First-principles data

a single Ti adatom on Pd(111) was studied in GGA-PBEsol, where its nearest-neighbour distance to Pd at the preferred adsorption site equals 2.25 Å, its height above the topmost atom of the clean surface at the most stable adsorption site equals 1.50 Å, its Bader charge at the preferred adsorption site equals 1.24 e, its adatom local spin magnetic moment, magnitude, by Hirshfeld analysis at the energetically most favorable site equals 0.00 μB and its hcp−fcc hollow-site energy difference equals -0.075 eV.